Simulation summary

vdW-DF2 gives ordered Cs0.25K0.75Cl2F [I4/mmm] (remark: doubtful) a harmonic mean of the directional hole effective masses of 2.558 mₑ.

rVV10 gives Si2H8N2 [P2_1/c] (remark: doubtful) a harmonic mean of the directional hole effective masses of 2.791 mₑ.

PBEsol gives CdHfSiO5 [C2/c] (remark: doubtful) a harmonic mean of the directional hole effective masses of 3.046 mₑ.

r2SCAN gives Pb5CdSeTe5 [P3m1] (with the lattice vectors of Pb5ZnSeTe5) a harmonic mean of the directional hole effective masses of 0.369 mₑ.

LDA gives Cd4SnSe5 [I-4] (on the lattice of Cd4ZnSe5) a harmonic mean of the directional hole effective masses of 3.721 mₑ.

r2SCAN+SOC predicts that CuHgAlTe3 [Cm] has a harmonic mean of the directional hole effective masses of 0.141 mₑ.

PBEsol+D3(BJ) predicts that AsS3F [Pc] (with the lattice vectors of PS3F) has a harmonic mean of the directional hole effective masses of 0.782 mₑ.

r2SCAN+D3(BJ) predicts that Cs2GeCl3Br [I4mm] has a harmonic mean of the directional hole effective masses of 0.220 mₑ.

mBJ predicts that YGeTaO6 [P312] (-2% (0001) biaxial strain) (remark: doubtful) has a harmonic mean of the directional hole effective masses of 2.754 mₑ.

r2SCAN gives Sn4SO7 [R3] a harmonic mean of the directional hole effective masses of 2.331 mₑ.

vdW-DF2 predicts that GaBN2 [P-4m2] (+1% axial strain in the [110] direction) (remark: doubtful: the result may have an error that comes from the set-up or the analysis) has a harmonic mean of the directional hole effective masses of 0.613 mₑ.

LDA predicts that CaAl2S4 [I422] (uniaxial ε_[100] = +1.6%, ε⊥ = 0) (remark: doubtful) has a harmonic mean of the directional hole effective masses of 1.113 mₑ.

PBEsol predicts that Ga3Al2As5 [I-4m2] (+3% uniaxial strain along [100], other dimensions held) has a harmonic mean of the directional hole effective masses of 0.129 mₑ, an E(ε) − E(0) of 7.893 meV per atom and a uniaxial normal stress (compression negative) of 3.713 GPa.

r2SCAN predicts that Sr5N2Se2 [C2/m] has a harmonic mean of the directional hole effective masses of 1.688 mₑ.

LMBJ predicts that monoclinic benzene (C6H6) [P2_1/c] (remark: doubtful) has a harmonic mean of the directional hole effective masses of 3.158 mₑ.

TPSS gives HgMoO4 [P2/c] a harmonic mean of the directional hole effective masses of 1.016 mₑ and an optical transition energy (median) of 4.502 eV.